Q: What does PBEsol with Hubbard-I f levels give for praseodymium dihydride (PrH2) (space group Fm-3m)?
A: The calculated energy gap within Hubbard-I (either gapless or with a 4f level as a gap edge) is 0.00 eV.